First-principles data

compound & symmetry & case & method & result \\
\hline
Al2Co3Si & P4/mmm, no. 123 & - & HISS & density of states within about 0.4 eV of the Fermi level 0.241 states/eV per atom; spin polarisation near the Fermi level -2.70 %; largest spin moment on one atom 1.036 μB \\
OPo2S3 & Pn-3m, no. 224 & - & DFT (r2SCAN) & density of states within about 0.4 eV of the Fermi level 0.277 states/eV per atom \\
AuPt8 & I4/mmm, no. 139 & neutral Au antisite on the Pt site (AuPt) (next to 1 Au and 11 Pt), 27-atom simulation cell & AM05 & density of states within about 0.4 eV of the Fermi level 1.454 states/eV per atom \\
AuCoIr2La6 & R3, no. 146 & Mn on the Ir site (MnIr) (next to 1 Co and 6 La), sublattice concentration 1/6 & r2SCAN+rVV10 & density of states within about 0.4 eV of the Fermi level 0.839 states/eV per atom; spin polarisation near the Fermi level -5.77 %; net spin moment of the cell 3.131 μB; largest spin moment on one atom 3.892 μB \\